Simulation summary

MACE-MPA-0 (machine-learned potential) predicts that Mo$_2$TaNbAs$_6$ (Cm) has a transverse wave speed c$_T$ in a polycrystalline solid of 2.930 km/s and a Debye temperature from elastic constants of 368.0 K.

DFT (PBEsol) predicts that AuBS$_2$ (P2$_1$) has a transverse wave speed c$_T$ in a polycrystalline solid of 2.364 km/s and a Debye temperature from elastic constants of 302.0 K.